Task: estimate the r2SCAN+rVV10 result for KTaOI4 in C2.
Answer: intralayer electron effective mass 1.1 mₑ, electron effective mass mn* (density of states) 2.1 mₑ, conduction band effective density of states Nc at room temperature 7.9e+19 cm^-3, energy of the next conduction band above the lowest one 0.72 eV, hole mass 0.89 mₑ and effective mass of holes within the layers 0.64 mₑ